optB88-vdW//rev-vdW-DF2 run on the reaction HCOOH* → HCOO* + H* on Ir(211) precovered with 1.8 CH2CHCH2 per nm², 1.09 nm² cell (remark: not checked against measurements) finished: reaction energy for separately adsorbed reactants and products = -1.16 eV
PBEsol on HSE06 geometries run on 4H-SiC, defect pair of Si on the C site and an As substitutional on Si, 4H polytype, charge 0, spin 1/2, on the hexagonal site of C and the quasi-cubic site of Si, about Cs symmetry, nucleus: C with 4 Si at 1.89 Å, 3.56 Å from the atom with the most spin, mean of 2 alike (remark: this charge is never the stable one) finished: carbon-13 contact hyperfine coupling = 30.4 MHz, axial component b of the carbon-13 hyperfine tensor (A∥ = a + 2b) = 0.15 MHz, net unpaired spin inside the atomic Voronoi polyhedron = 0.007 electrons
HSE06 on r²SCAN geometries run on amorphous Ga-Zn mixed oxide with a molar Ga-to-Zn ratio of 1:1, O atom (of a hydroxyl; neighbours Ga at 1.88 Å (which has 5 O), Zn at 2.02 Å (4 O); H at 0.994 Å; 0.99 Å from the defect) at interstitial H (charge +1; as a hydroxyl; nearest metals Zn at 2.2 Å, Ga at 2.3 Å, Zn at 2.4 Å, Zn at 2.6 Å and Ga at 2.6 Å) (remark: such values missed their lab check; a learned potential made the glass; the sign means little, as η is near 1) finished: oxygen-17 quadrupolar coupling C_Q = -5.01 MHz, asymmetry parameter of the nuclear quadrupole interaction = 0.99
r²SCAN+rVV10 run on 5-atom bismuth nucleus on the clean MgO(100) surface, minimum-energy piled-up or vertical arrangement finished: d_min(Bi-Bi) in the cluster = 3.00 Å, shortest distance to a surface O atom = 2.99 Å, net atomic charge summed over the cluster, Bader method = -0.05 e, net spin magnetisation of the cluster by Hirshfeld partitioning = 0.8 μ_B, metal–support adhesion energy of the whole cluster, with the free cluster held in its adsorbed shape (positive if bound) = 1.05 eV
r²SCAN+rVV10 run on hydroxylated m-HfO₂(1̄11) (2.3 terminal OH and 2.3 μ-OH per nm²), band of the bend of OH bonded to two Hf (the 4th highest in wavenumber of 4 such; one mode per cell) at the reacting site before the step O-H* + O-MoO2Cl* → (O)2MoO2* + HCl (earlier: MoO2Cl2 binds at O-H and loses Cl as HCl), A_cell = 1.3 nm² (remark: other bonds also changed, which the equation doesn't show; less sure, as it couples to atoms that were held) finished: assigned motion's contribution to the vibrational band = 67 %
B3LYP-D4/C-PCM run on third intermediate in the aqueous cleavage of the Si-Si bond of SiF3-Si(OH)3 (a cluster model of silicon) by F⁻, 3 further explicit waters, etchant at 1 mol/L, associative path; at this point: with the bond broken and a new group on the center finished: Si–Si distance to the leaving group = 4.794 Å, new Si–O bond length = 1.670 Å, angle between the newly formed bond and the leaving-group bond = 52 degrees
r²SCAN+rVV10 run on otherwise H-covered Ge(001)-2×1, reaction SbH3(g) → SbH2* + H* (dissociative adsorption; SbH2 goes to the Sn atom and H to the Ge atom) at the two atoms of one dimer (bare Ge and bare Sn), 2.56 nm² cell finished: d(Sb–Sn) at the TS (bond formed) = 3.57 Å, d(H–Ge) at the TS (bond formed) = 1.62 Å, R(Sb-H) in the transition-state geometry, bond broken = 2.24 Å, ν_i(TS), lower bound = 200 1/cm
r²SCAN with semicore states run on amorphous InGaZnO_x (In/Ga/Zn molar ratio 2/1/3), O atom (bonded to 3 In and 2 Zn at 2.09 to 2.38 Å), pristine, quenched model 6 (remark: such values missed their lab check; a learned potential made the glass) finished: oxygen-17 quadrupolar coupling C_Q = -2.39 MHz